Computed values

compound	symmetry	system	method	remark	hole mass (harmonic mean over directions) [m_e]
cubic LaAlO3	Pm-3m	+3% biaxial strain in the (111) plane	PBE+D3(BJ)	doubtful	0.947